| formula | space group | case | method | remark | result |
|---|---|---|---|---|---|
| TaRuCo2 | P4/mmm | +1.2% uniaxial strain along [100] | DFT-PBEsol | - | near-Fermi-level density of states (DOS, window half-width ≈ 0.2 eV) 1.027 states/eV per atom; ⟨v_F⟩ 3.221 10⁵ m/s; elastic strain energy 1.252 meV/atom; uniaxial stress σ (positive in tension) 2.682 GPa |
| Al₅CoTi₂ | P4/mmm, No. 123 | at p = 4.5 GPa | DFT-r2SCAN | doubtful | volume per atom 14.2 Å3/atom |